With HSE06, we obtain for pyrochlore cadmium pyrotantalate a calculated least direct gap of 4.09 eV and a calculated band gap with spin-orbit coupling of 3.62 eV. When it is measured, the band gap is 3.35 eV.
With r2SCAN, we obtain for La2NBr2F [Ibam] (gap: G0W0, wavelength: 589, thickness: 500) a calculated Kane energy of the transition across the least direct gap of 0.00 eV.